Computed values

According to r²SCAN, MnFe5Co6 (space group Cmmm) (remark: doubtful: it includes the strain energy of another functional's geometry) has a heat of formation of 0.09 eV/atom.
According to PBEsol, SnZnSeTe (space group Cc) has a heat of formation of -0.33 eV/atom.
At the PET-MAD-S 1.6 (machine-learned potential) level, Mg2SnCdTe4 (space group C2/m) shows a heat of formation of -0.65 eV/atom.
At the HSE06 level, MgZrRhIn (space group F-43m) shows a heat of formation of -0.62 eV/atom.
At the PBEsol+D3(BJ) level, SrHOCl (space group C2/m) (remark: doubtful: it includes the strain energy of another functional's geometry) shows a heat of formation of -2.26 eV/atom.
At the SevenNet-0 (machine-learned potential) level, Cd7S3Te4 (space group R3m) shows a heat of formation of -0.52 eV/atom.
At the r²SCAN level, K3TaSe3Te (space group Cmc21) shows a heat of formation of -1.24 eV/atom.
According to PBEsol, Ba3As2Bi (space group P-62m) has a heat of formation of -0.98 eV/atom.
According to MACE-MPA-0 (machine-learned potential), Mg3Pt4Ga (space group P4/mmm) has a heat of formation of -0.81 eV/atom.
According to PBEsol, MnRuCoGa (space group R3m) (remark: doubtful) has a heat of formation of -0.19 eV/atom.
At the WC level, TiCo2PtSi4 (space group Pm) (remark: doubtful: it includes the strain energy of another functional's geometry) shows a heat of formation of -0.48 eV/atom.
According to RPA@r2SCAN, delafossite AgAlO2 (space group R-3m) has a heat of formation of -2.21 eV/atom.
At the PBEsol level, CaO6Br2 (space group C2/c) shows a heat of formation of -0.77 eV/atom. Experiment gives CaO6Br2 (phase not stated) a formation enthalpy of -163.9 kcal/mol, or -0.7897 eV/atom (298 K).
According to WC, Co4AuGa5 (space group P4/mmm) (remark: doubtful: it includes the strain energy of another functional's geometry) has a heat of formation of -0.25 eV/atom.
At the r²SCAN level, NbHf2SiC4 (space group P3m1) shows a heat of formation of -0.23 eV/atom.
According to r²SCAN, LiHgPS4 (space group I-4) has a heat of formation of -0.60 eV/atom.
At the vdW-DF-cx level, KGaSiS4 (space group I-4) (remark: doubtful: it includes the strain energy of another functional's geometry) shows a heat of formation of -0.96 eV/atom.
At the r2SCAN+D3(BJ) level, C4H4As8 (space group P21/c) (remark: doubtful: it includes the strain energy of another functional's geometry) shows a heat of formation of 0.24 eV/atom.
According to HSE06, Li2MgSiS2Te2 (space group C2) has a heat of formation of -0.98 eV/atom.
According to PET-OMAD-S (machine-learned potential), InAlPSb (space group Pmc21) has a heat of formation of -0.19 eV/atom.
At the HSE06 level, TiNb15 (space group Pm-3m) shows a heat of formation of 0.02 eV/atom.
According to PBEsol, VNi3 (space group P63/mmc) has a heat of formation of -0.25 eV/atom.
According to r²SCAN, InRhF6 (space group R-3) has a heat of formation of -2.29 eV/atom.
At the MS0 level, NiZr4N5 (space group I4/m) (remark: doubtful: it includes the strain energy of another functional's geometry) shows a heat of formation of -1.44 eV/atom.